Computed values

Task: estimate the HISS + one-dimensional multiphonon theory with HSE06 coupling result for As_{O} in baddeleyite (zirconia) (on O bonded to 4 Zr at 2.21 Å on average, magnetization 0 μB per cell at charge +5 and 1 μB per cell at charge +4, not the lowest-energy form at charge +5) (remark: it has rearranged away from the named sites; one charge is never the lowest (negative U); an unsure charge correction; the carrier changes its orbital on the way; one vibration describes it poorly; the host also self-traps holes; the repulsion is overstated; such values missed their lab check badly, and real capture can be far faster).
Answer: direct multiphonon capture cross-section at 300 K (hole capture at charge +4) 1.7e-23 cm²

Task: estimate the HSE06-D3(BJ)//r2SCAN+rVV10 with a CCSD(T) cluster correction result for the etch step (*N)3SiF + HCl(g) → (*N)2SiClF + *NH (HCl breaking the Si-N back bond) on Si₃N₄ (amorphous, surface NH₂: 4.3 nm⁻², surface NH: 4.3 nm⁻²) (attack on the 1.74 Å bond of the Si with pre-reaction bonds to F (1.61 Å) and N (1.74, 1.74, 1.75 Å), in a cell of 1.16 nm²) (remark: r2SCAN+rVV10 missed its lab check on barriers; a higher saddle may lie on the way; a proton is already shared or passed in the adsorbed state; its edge-sharing tetrahedra may be unusually reactive; one patch of a glass that a learned potential made; one site of one small amorphous model; the saddle covers only a later part of the step; the surface is metastable, as it has a lower form).
Answer: activation barrier (from the adsorbed state) 2.38 eV

Task: estimate the B3LYP-D4/C-PCM result for aqueous F⁻-assisted H₂O₂ oxidation of the Si-Si bond of SiHF₂-SiH₃, a cluster model for silicon (+3 explicit H2O, [preassociated etchant] = 1 M, stepwise oxidation) (remark: this method missed its lab check).
Answer: Gibbs energy rise at 25 °C (between the two points that set ωB97M-V's barrier) 42.9 kJ/mol

Q: What does r2SCAN+rVV10//rev-vdW-DF2 give for NH3 adsorbed on Rh(211) precovered with 1.7 acac per nm² (1.78 nm² cell, acac: acetylacetonate) (remark: the same calculation in rev-vdW-DF2 missed its lab check on clean surfaces; the slab's lower magnetic state isn't used; the clean surface's cell may differ in width)?
A: The change in adsorption energy from the clean surface (positive if weaker) is -0.17 eV.

Task: estimate the RPBE on r2SCAN geometries result for Au_{Mo} in MoP (molybdenum phosphide) (space group No. 187) (chemical potentials bounded by the elemental phases or spontaneous vacancy formation, competing compounds not considered) (remark: not checked against measurements).
Answer: solution energy (Mo-rich, Au from bulk Au) 3.46 eV and solution energy (P-rich, Au from bulk Au) 2.21 eV

Task: estimate the PBEsol on r2SCAN geometries result for Bi on Si's site in TiSi2 (space group Fddd) (rich limits set by the pure elements or spontaneous vacancies, ignoring other compounds) (remark: not checked against measurements).
Answer: solution energy (Ti-rich, Bi from bulk Bi) 1.39 eV and solution energy (Si-rich, Bi from bulk Bi) 2.39 eV

Q: What does r2SCAN+rVV10 give for the reaction GeH3(g) + H* → GeH4(g) (abstraction by a radical) at a surface Si atom on Si(111)-H surface (1.15 nm² simulation cell) (remark: not checked against measurements)?
A: The adsorption energy before reaction (negative if bound) is -0.19 eV, the reaction energy (from the separated reactants to the separated products) is -0.26 eV, the reaction energy (from the separated reactants to the adsorbed products, before desorption) is -0.41 eV and the desorption energy of the gaseous product is 0.15 eV.

Task: estimate the PBEsol ΔSCF on r2SCAN+rVV10 geometries result for a surface Ta atom (bonded to H and 5 N; 0.5 Å below the adsorbate-free surface's top heavy atom) beside adsorbed atomic H on bare cubic TaN(100), distorted (coverage 0.65 per nm²) (remark: its lab check passed, but had no case like this; the thin slab distorts; the surface is metastable, as it has a lower form; the slab is probably too thin, so it may be 0.4 eV off; its calibration, in a metal, may not carry over).
Answer: core-level Ta 4f7/2 binding energy (from the Fermi level, calibrated to one measured line) 23.49 eV

Task: estimate the ωB97M-V/SMD//B3LYP-D4 result for the aqueous cleavage of the B-N bond of B(NH2)2-NHB(NH2)2 (a cluster model of boron nitride) by HF2⁻ (3 further explicit waters, etchant at 1 mol/L, associative path) (remark: this method missed its lab check).
Answer: electronic energy of the reactant complex relative to the separated reactants -45.5 kJ/mol, electronic energy of the first transition state relative to the separated reactants (B-F forms) -16.1 kJ/mol, electronic energy of the first intermediate relative to the separated reactants (adduct) -73.5 kJ/mol, electronic energy of the second transition state relative to the separated reactants (H transfer) -14.2 kJ/mol, electronic energy of the second intermediate relative to the separated reactants (adduct) -24.6 kJ/mol and electronic energy of the third transition state relative to the separated reactants (H transfer) -23.3 kJ/mol

Q: What does r2SCAN+rVV10//rev-vdW-DF2 give for the reaction Ti(HCl)(NH2)CpCl* → Ti(NH2)CpCl* + HCl* on N/Ti-terminated TiN(100) (remark: the same calculation in rev-vdW-DF2 missed its lab check; close to its periodic image, so may depend on the cell's size; a reactant or product has no intact minimum)?
A: The activation barrier from the adsorbed reactant is 0.27 eV.

Q: What does r2SCAN+rVV10 give for the reaction Ca-O + H2 → Ca-H + H-O of one molecule with one Ca-O bond in glassy CaMgSi₂O₆ (one 2.47-Å bond chosen as typical, the Ca under attack bonded to 5 O, the departing O to 1 Si, 2 Mg and 1 Ca at 92°, 97° and 117° to that bond) (remark: barely checked against measurements; a learned potential made the glass; other bonds change too; probably about 0.2 eV too low, to judge by coupled cluster on molecules; the search is unsure in glasses with a metal; includes a lasting rearrangement of the glass)?
A: The transition-state energy (relative to the free gas and the empty glass) is 2.72 eV.

Q: What does r2SCAN meta-GGA give for Te on O's site in bixbyite In2O3 (space group Ia-3) (net spin 1 μB at charge +5 and 0 μB at charge +4) (remark: one charge is never the lowest (negative U); it has rearranged away from the named sites; an unsure charge correction; one charge would lose its carrier to a band; this method missed its lab check)?
A: The transition level above valence band (+5/+4) is -0.10 eV and the transition level below conduction band (+5/+4) is 1.77 eV.

Q: What does r2SCAN meta-GGA give for the (B_{Ga}–Nᵢ) defect complex in wurtzite gallium nitride (space group No. 186) (charge -1, Cs symmetry, local vibrational mode: the 3rd highest of 10, shared by the defect's N and B)?
A: The angle of the motion from the c axis (for the defect's B) is 33 degrees.

Task: estimate the PBE0-D3(BJ)//ωB97X-D3(BJ) result for the gas-phase dissociative electron attachment e⁻ + Pd(OH)(dmap) → Pd(dmap) + OH⁻ (dmap: 1-dimethylamino-2-propoxo) (remark: not checked against measurements).
Answer: thermochemical threshold energy at 0 K 1.28 eV

Q: What does ωB97M-V/SMD//B3LYP-D4 give for TS2 for Ge–O bond cleavage in GeH(SiH₃)₂-OH (SiGe cluster model) by aqueous HF₂⁻ (3 further explicit waters, etchant at 1 mol/L, associative path; at this point: 2 H transfers)?
A: The Ge-O Wiberg bond order (bond to the leaving group) is 0.45, the intrinsic atomic orbital charge on the central Ge is 0.49 e and the intrinsic atomic orbital charge on the leaving O is -0.81 e.

Task: estimate the r2SCAN molecular dynamics result for one impact of a neutral 25 eV H atom on a-SiO₂ surface with 4.1 Si-CH₃ moieties per nm² (θ = 0°, aim point 0.1 Å from the topmost Si atom, impact parameters 1.28 Å to H at 1.7 Å above the top and 1.40 Å to C at 0.8 Å above the top, T = 0 K, depth positive below the host's topmost atom and negative above) (remark: the pseudopotentials make the closest collision's repulsion too low; one trajectory, not a mean; a learned potential made the glass).
Answer: kinetic energy of the slab (at 5.8 fs) 0.10 eV, kinetic energy of the slab (at 6.4 fs) 0.82 eV, kinetic energy of the slab (at 7.5 fs) 2.60 eV, kinetic energy of the slab (at 8.5 fs) 2.65 eV, kinetic energy of the slab (at 10.5 fs) 2.22 eV and kinetic energy of the slab (at 11.5 fs) 1.94 eV